Simulation summary

[LDA + Kubo-Greenwood on PBEsol geometries] hexagonal Co (No. 194), randomly distributed Si_Co substitutional defects, 6.2 per 100 lattice sites, begun with parallel moments, atoms at rest, averaged over directions (remark: not checked against measurements; the extrapolation to zero broadening is over 20% unsure): spin-up residual resistivity (spin parallel to the initial moments) = 28 μΩ·cm, residual electrical resistivity of the down-spin subband alone (initial moments taken as spin up) = 130 μΩ·cm
[PBEsol + Kubo-Greenwood] tetragonal Os2Al3 (No. 139), randomly distributed Os_Al substitutional defects, 6.0 per 100 lattice sites, or 10% of the Al sites, begun with parallel moments, atoms at rest, averaged over directions (remark: not checked against measurements; over 15% unsure, as the sampled cells differ): spin-up residual resistivity (spin parallel to the initial moments) = 420 μΩ·cm, residual electrical resistivity of the down-spin subband alone (initial moments taken as spin up) = 420 μΩ·cm
[PBEsol + Kubo-Greenwood] cubic CoAl (No. 221), randomly distributed Co_Al substitutional defects, 6.1 per 100 lattice sites, or 12% of the Al sites, begun with parallel moments, atoms at rest, averaged over directions (remark: not checked against measurements): spin-up residual resistivity (spin parallel to the initial moments) = 110 μΩ·cm, residual electrical resistivity of the down-spin subband alone (initial moments taken as spin up) = 480 μΩ·cm